Computed values

r2SCAN run on P42/nmc-phase HfO₂ whose cation sites are 6.25% Gd and whose O sites are 1.56% vacant, the vacancies compensating the dopant, epitaxial constraint: polar phase (111), biaxial strain -3%, orientation of lowest energy for this phase, 1 SQS, Hf₃₀Gd₂O₆₃ (remark: the same calculation in r2SCAN+rVV10 missed its lab check; the tetragonal cell is distorted, and is tetragonal only on average) finished: relative energy with respect to the ferroelectric Pca2_1 film = -29.2 meV per formula unit
r2SCAN run on zincblende gallium(III) arsenide [F4̄3m], beryllium–selenium complex (Be_Ga–Se_As), charge 0, C3v symmetry, local vibrational mode: the 2nd highest of 2 finished: fraction of the mode's kinetic energy localized on the defect's Be atom = 0.90, fraction of the mode's kinetic energy on an As atom 2.28 Å from the defect's Be (largest fraction among 3 such atoms) = 0.02, KE(As)/KE(mode) for As at 2.28 Å from defect Be (2nd highest ratio of 3 such atoms) = 0.02, KE(As)/KE(mode) for As at 2.28 Å from defect Be (3rd highest ratio of 3 such atoms) = 0.02, angle between ⟨111⟩ and the displacement of the defect Be atom = 0 °
harmonic transition-state theory on rev-vdW-DF2 run on reaction Hf(N(CH3)2)(Cp)* → Hf(N(CH3)2)* + (Cp)* on Si-terminated HfSi(210) (axes b < c < a) (remark: this method missed its lab check on barriers; the saddle has no imaginary mode on a rigid slab; a much lower path may exist) finished: log10 k_fwd (s⁻¹) at 200 °C = -9.6, log10 k_fwd (s⁻¹) at 300 °C = -5.7, log10 k_fwd (s⁻¹) at 400 °C = -3.0, log10 of the backward rate constant in site⁻¹ s⁻¹ at 300 °C and unit coverages = 6.8
transition-state theory on rev-vdW-DF2//r2SCAN+rVV10 run on m-HfO₂(1̄11) surface with mixed hydroxylation, 2.3 bridging and 2.3 terminal OH per nm², reaction O-Sn(NMe2)3* + H2O → O-Sn(NMe2)2(OH)* + HNMe2 (co-reactant's ligand exchange; following O-H* + Sn(NMe2)4 → O-Sn(NMe2)3* + HNMe2; the grafted Sn is bonded to two O of the surface), 1.31 nm² surface cell (remark: r2SCAN+rVV10 missed its lab check on barriers; a higher saddle may lie on the way; the barrier may be largely the molecule's release from another site) finished: lg(r/s⁻¹) per free surface site, gas → TS, 1 Torr, 300 °C = 2.5, lg(r/s⁻¹) per free surface site, gas → TS, 1 Torr, 400 °C = 2.5, lg(k/s⁻¹), adsorbed state → TS, at 100 °C = -1.3, lg(k/s⁻¹), adsorbed state → TS, at 200 °C = 1.9, lg(k/s⁻¹), adsorbed state → TS, at 300 °C = 3.9, lg(k/s⁻¹), adsorbed state → TS, at 400 °C = 5.4
PBEsol run on a 4-atom Ti cluster on bare rutile TiO2(110), lowest form found, unreacted with the surface (remark: the same calculation in r2SCAN+rVV10 missed its lab check; the intact adatom is only metastable; a larger cell may hold a lower, longer shape; rests on an intact structure that is metastable against reacting with the surface; its magnetic state differs between methods; depends on the slab's thickness) finished: energy gain per atom on clustering of isolated adatoms (positive if clustering is favorable) = -0.37 eV
ωB97M-V/SMD//B3LYP-D4 run on cleavage of the Al-O bond in Al(OH)₂(H₂O)-OSi(OH)₃ (a model cluster for Al silicate) by aqueous HF, 3 additional explicit water molecules, 1 M etchant, pathway in which the metal first binds the incoming group (remark: this method missed its lab check; the change with temperature is unreliable; the metal has fewer neighbors than in many solids, so may react far more easily than its film; the metal may hold too few waters; ωB97M-V's barriers on metals are below measured ones; forms with a further bridge, which can be much lower, were left out) finished: decadic logarithm of the Eyring–Polanyi rate per bond in s⁻¹ at 80 °C with etchant at 1 mol dm⁻³ = 6.1
r2SCAN+rVV10 run on rocksalt MgO with 1 B_Mg and 1 N_O per 16 f.u., stress-free Cm structure, most stable atomic arrangement found (remark: not checked against measurements) finished: average Mg bond length = 2.091 angstrom, minimum first-shell bond length R_min of Mg = 1.956 angstrom, Mg-site ECoN = 5.7, max. Mg displacement from ideal site = 0.17 angstrom, average B bond length = 1.447 angstrom, minimum first-shell bond length R_min of B = 1.411 angstrom
r2SCAN+rVV10 run on a 4-atom Fe cluster on Rh(111), lowest form found, unreacted with the surface (remark: this method missed its lab check; the slab's magnetism may be an artefact) finished: energy gain per atom on clustering of isolated adatoms (positive if clustering is favorable) = 0.22 eV, E_(N−1) + E1 − EN (adsorbed clusters and isolated adatom) = 0.37 eV, E/atom above the bulk metal = 0.39 eV, per-atom atomization energy of the supported cluster, to free atoms and the bare surface = 4.49 eV, fragmentation energy, N → 2 + 2 atoms, both fragments adsorbed = 0.60 eV
r2SCAN ΔSCF run on hafnon (hafnium orthosilicate), aluminum–vacancy complex (Al_Si–v_O), charge +1, atom: Hf with 7 O at 2.00 to 2.26 Å, 2.3 Å from the defect (remark: such values missed their lab check, which had only other elements; the frozen core may make Hf's shifts 10 to 20% too large) finished: Hf 4f core-level shift relative to the perfect crystal = 0.59 eV, initial-state term of ΔEB(Hf 4f) (defective minus perfect crystal) = 0.59 eV, final-state term of the Hf 4f CLS (referenced to the defect-free bulk) = 0.00 eV
r2SCAN+rVV10 run on free-standing rock-salt (Fm-3m) AlN(110) slab with 10 cation layers, cell: 2×2, cell area: 46 Å², H₂O uptake: 5 per face per cell (remark: not checked against measurements) finished: cation sublattice layer spacing L1–L2 (L1 at the surface, both faces averaged) = 1.442 angstrom, cation sublattice layer spacing L2–L3 (L1 at the surface, both faces averaged) = 1.423 angstrom, cation sublattice layer spacing L3–L4 (L1 at the surface, both faces averaged) = 1.428 angstrom, cation sublattice layer spacing L4–L5 (L1 at the surface, both faces averaged) = 1.423 angstrom, cation sublattice layer spacing L5–L6 (L1 at the surface, both faces averaged) = 1.427 angstrom
CCSD(T) with measured sublimation enthalpies run on reaction Ir(EtCp)(CO)2(g) + 1/2 O3(g) → Ir(s) + cyclo[C(CHCH3)CHCHCHCH](g) + 2 CO(g) + 1/2 O2(g) + 1/2 H2O(g) finished: 298 K reaction enthalpy = 0.05 eV
r2SCAN run on elemental silicon-I, boron–silicon complex (B_Si–Siᵢ), total magnetization (μB): 0 for q = +1, 1 for q = 0 (remark: one charge is never the lowest (negative U); such energies were too low in their lab check) finished: vertical photoionization energy for electron emission from charge state 0 = 0.72 eV, photon energy of vertical emission on hole capture at charge 0, if radiative = 0.05 eV
PBE0-D3(BJ)//ωB97X-D3(BJ) run on gas-phase protolysis Ru(CH3)Cp(CO)2 + HCl → Ru(CH3)Cl(CO)2 + CpH (remark: the same calculation in ωB97M-V missed its lab check on transition metals' reaction enthalpies) finished: enthalpy change of the reaction at 298 K = 110.6 kJ mol⁻¹
HSE06 ΔSCF on r2SCAN+rVV10 geometries run on amorphous Al2O3 with 7.2 OH per nm², C atom (bonded to H, 2 C and Zr; one of 5 alike) of intact adsorbed ZrCp(NMe2)3, coverage 0.45 per nm² (remark: not checked against measurements; one small patch, and a learned potential made the glass; the surface is metastable, as it has a lower form; at best metastable, as a reacted form is lower; a bond of the surface opens) finished: C 1s core-level shift (CLS) vs. C bonded to H, 2 C and Zr in gas-phase ZrCp(NMe2)3 = 0.43 eV
rev-vdW-DF2//r2SCAN+rVV10 run on MgCl2(10-14), reaction Mg(SCH3)2* → Mg vacancy + Mg(SCH3)2(g) at a top Mg atom (originally bonded to 5 Cl), 1.56 nm² cell (remark: not checked against measurements) finished: desorption energy (E_des) of the etch product = 3.53 eV
r2SCAN+rVV10 run on short-circuited Ru(0001)/ZrO₂(111)/Ru(0001) capacitor with a polar Pca2_1 film, 6 cation planes thick, hcp Ru strained to fit the film, abrupt single-domain model, polarization counted from cubic fluorite, with 1/2 O added and 1/2 H added for each outermost cation at its top interface, polarized away from the top interface (remark: not checked against measurements) finished: out-of-plane E-field in the film (negative if depolarizing) = -0.5 MV/cm
r2SCAN+rVV10 on r2SCAN geometries run on extra Sb atom in phosphosilicate glass with one P to eight Si, in charge state +1, EF = (E_VBM + E_CBM)/2, averaged over the most favourable site per cell (remark: not checked against measurements; the glass is a bond-switching model) finished: insertion energy relative to bulk Sb = 2.44 eV, solution energy referenced to the isolated Sb atom = -0.36 eV
HSE06 run on cubic boron nitride, carbon–vacancy complex (C_N–v_B), charge 0, spin 1, about C3v symmetry, nucleus: N with 4 B at 1.56 to 1.58 Å, 2.47 Å from the atom with the most spin, mean of 3 alike finished: ¹⁴N isotropic hyperfine coupling constant = 2.89 MHz, ¹⁴N anisotropic hyperfine constant b (A∥ = a + 2b) = 1.11 MHz, ¹⁴N quadrupole coupling constant e²qQ/h = 0.23 MHz, asymmetry parameter η = 0.02, site spin magnetisation (Voronoi-cell integration) = 0.033 electrons, site-projected net spin of s character (PAW sphere) = 0.002 electrons
RPBE//rev-vdW-DF2 run on reaction Ru(CH2CHCHCH2)(PhEt)* → Ru(cyclo[C(CHCH3)CHCHCHCHCH])(CH2CHCHCH2)* + H* on Ru(10-11), PhEt: ethylbenzene (remark: an adsorbate's ring lies on the surface, and has nearly left its metal) finished: forward activation barrier from the adsorbed reactant = 0.88 eV
r2SCAN+rVV10//rev-vdW-DF2 run on the reaction Ni(CH3)Cl* + H* → NiCl* + CH4* on Ni(111) (remark: the same calculation in rev-vdW-DF2 missed its lab check; the saddle is only one stage's, and another may be higher; DFT didn't follow the whole path) finished: barrier height from the separately adsorbed reactants = 0.61 eV
r2SCAN run on Ge dangling bond with mixed back-bonding (two Si, one Ge) near SiO₂-covered relaxed Si₀.₅Ge₀.₅(001), 0.9 Å into the Si0.5Ge0.5 from interface 1, total charge 0, reaction: Ge-H + H2O → Ge-OH + H2 (remark: one path at one site in one model; not checked against measurements) finished: initial-state energy relative to the isolated neutral passivated site and gas-phase H₂O = -0.32 eV, saddle-point energy measured from the neutral passivated site and a gas-phase H₂O molecule at infinite separation = 1.87 eV, final-state energy relative to the isolated neutral passivated site and gas-phase H₂O = 0.99 eV
TASK run on gallium vacancy near the interface of SiO₂ with the two polar faces of GaN, 3.3-Å depth in GaN relative to interface 1, (0001) (Ga-polar) GaN face adjoining SiO₂, bonded to 4 N atoms (remark: one site in one model; the defect moves or rebonds away from this site; a broken-symmetry spin state; the same calculation in HSE06 missed its lab check) finished: effective correlation energy U_eff at charge state +2 = -0.71 eV, effective correlation energy U_eff at charge state +1 = -0.18 eV
HSE06 on r2SCAN geometries run on amorphous indium-zinc oxide (5:1 In:Zn), O atom (neighbours Zn at 2.11 Å (which has 5 O), Zn at 2.16 Å (4 O), In at 2.17 Å (5 O), In at 2.18 Å (3 O); 2.62 Å from the defect) at an O vacancy (charge 0; the missing O was bonded to 2 In and 1 Zn; nearest metals In at 1.2 Å, In at 2.1 Å, Zn at 2.2 Å, Zn at 3.1 Å and In at 3.4 Å) (remark: such values missed their lab check; a learned potential made the glass) finished: ¹⁷O quadrupole coupling constant (C_Q) = -4.94 MHz, electric field gradient asymmetry parameter = 0.04
r2SCAN run on amorphous indium-zinc oxide (1:5 In:Zn), O atom (bonded to 1 In and 3 Zn; 2.96 Å from the defect) at an O vacancy holding one H (charge -1; as H on metal; the missing O was bonded to 1 In and 3 Zn; nearest metals Zn at 1.9 Å, Zn at 2.0 Å, Zn at 2.1 Å, In at 2.6 Å and Zn at 3.1 Å) (remark: such values missed their lab check; a learned potential made the glass; metals trap two of the electrons, and in HSE06 such forms are almost never as stable as charge +1) finished: ¹⁷O quadrupole coupling constant (C_Q) = 2.63 MHz, electric field gradient asymmetry parameter = 0.27